Computed values

According to PET-OMat-S (machine-learned potential), tetragonal Ti2TaFe in I4/mmm, tetragonal has a lowest optical phonon frequency at Γ (imaginary shown as negative) of 103.9 1/cm. At the PET-OMat-S (machine-learned potential) level, cubic strontium boride in Pm-3m, cubic (under uniaxial strain of -0.75% in the [110] direction) shows a lowest optical phonon frequency at Γ (imaginary shown as negative) of 164.2 1/cm. At the r²SCAN level, alpha-strontium disilicide shows a lowest optical phonon frequency at Γ (imaginary shown as negative) of 66.50 1/cm. At the MEAM (force field) level, orthorhombic TiNi2 in Immm, orthorhombic (remark: doubtful: it relaxed to a cell whose proportions differ from the given one's by over 8%) shows a lowest optical phonon frequency at Γ (imaginary shown as negative) of 165.5 1/cm.